DFT results

When interstitial Hf in amorphous Ni₅₀Ta₅₀ (relaxed from the largest voids, site-averaged) is calculated with DFT-r2SCAN (remark: a learned potential made the glass), the net Bader charge on Hf in the relaxed resting position is 1.19 e, the volume assigned to hafnium at rest by Bader partitioning of the charge density is 13.9 Å^3, the magnetic moment of Hf at its equilibrium site is 0 μB and the shortest interatomic distance from Hf after relaxation is 2.47 Å. When the reaction N-SiF3* + NH3 → N-SiF2(NH2)* + HF (co-reactant's ligand exchange; following N-H* + SiF4 → N-SiF3* + HF; the grafted Si is bonded to one NH of the surface) on β-Si3N4(0001) with 6.0 NH2 and 6.0 NH per nm² (1.50 nm² cell) is calculated with HSE06-D3(BJ)//r2SCAN+rVV10 with a ωB97M-V cluster correction (remark: r2SCAN+rVV10 missed its lab check on barriers), the transition-state energy above the adsorbed reactants is 0.90 eV, the energy of the transition state with respect to the infinitely separated reactants is 0.39 eV, the Ea,rev (from adsorbed products) is 0.23 eV and the overall energy barrier including desorption (largest rise from any state to a subsequent one) is 1.36 eV. When the gas-phase ion-pair formation e⁻ + MgPh2 → MgPh⁺ + Ph⁻ + e⁻ is calculated with PBE0-D3(BJ)//ωB97X-D3(BJ) (remark: not checked against measurements), the 0 K thermochemical threshold energy is 8.62 eV. When the band of the Rh-Si stretch of Si bonded to three C and Rh (mixed with the skeletal bend at Si bonded to three C and Rh; one mode per cell) at the reacting site after the step SiMe3(NMe2) → SiMe3* + NMe2* on bare Rh(111) surface (A_cell = 1.0 nm²) is calculated with rev-vdW-DF2 (remark: the product may have lower forms), the average bond length for the stretching mode is 2.394 Å.